DFT results

Task: estimate the r²SCAN+rVV10 result for tetragonal CeCsTe4 (space group P4/nbm).
Answer: electron effective mass 1.70 mₑ

Task: estimate the r²SCAN+rVV10 result for SrSn3Br8 (space group R-3m).
Answer: electron effective mass 0.64 mₑ

Task: estimate the r2SCAN result for monoclinic Cu3O8P2 (space group P21/c).
Answer: electron effective mass 12.00 mₑ

Task: estimate the r²SCAN+rVV10 result for triclinic C12H10O4 (space group P-1).
Answer: electron effective mass 2.60 mₑ

Q: What does r2SCAN give for cubic Sc2O3 (space group Ia-3)?
A: The electron effective mass is 1.20 mₑ.

Task: estimate the r2SCAN result for orthorhombic BrDy3O4 (space group Cmcm).
Answer: electron effective mass 0.43 mₑ

Task: estimate the r²SCAN+rVV10 result for monoclinic La2Rb2S6Ti (space group C2/m).
Answer: electron effective mass 3.60 mₑ

Task: estimate the r2SCAN result for monoclinic Ca2F2O2 (space group C2/m).
Answer: electron effective mass 1.50 mₑ

Q: What does r2SCAN give for rhombohedral AgB9BaO15 (space group R3c)?
A: The electron effective mass is 0.90 mₑ.

Task: estimate the r2SCAN result for CsPuF3 (space group C2/m).
Answer: electron effective mass 37.00 mₑ

Task: estimate the r²SCAN+rVV10 result for tetragonal Br2CdF2K2 (space group I4/mmm).
Answer: electron effective mass 0.45 mₑ

Q: What does r²SCAN+rVV10 give for monoclinic O7P4 (space group P21/c)?
A: The electron effective mass is 1.90 mₑ.

Task: estimate the r²SCAN+rVV10 result for triclinic C5H12Cl2N4OZn (space group P-1).
Answer: electron effective mass 5.10 mₑ

Task: estimate the r²SCAN+rVV10 result for orthorhombic Ba3OP2 (space group Pbam).
Answer: electron effective mass 1.10 mₑ

Q: What does r²SCAN+rVV10 give for trigonal BiCaI6Rb (space group P312)?
A: The electron effective mass is 1.10 mₑ.

Q: What does r2SCAN give for monoclinic Be2Cl6Zn (space group C2/c)?
A: The electron effective mass is 0.77 mₑ.